DFT results

At the r2SCAN+rVV10 level, TlUH2Cl8 (P-1) shows a m_e* at 12° from c of 12 m_e, an electron effective mass along an axis tilted 20 degrees from [1−10] of 18 m_e and an electron effective mass along an axis tilted 14 degrees from [110] of 49 m_e.